Simulation summary

In3S4(100) (#12); r²SCAN; E_vac − E_VBM 5.6 eV
La2BeO4(210) (#62); r²SCAN; E_vac − E_VBM 5.0 eV
RbTeO3(311) (#225); r²SCAN; E_vac − E_VBM 5.3 eV
hafnium titanate(100) (#109); r²SCAN; E_vac − E_VBM 7.7 eV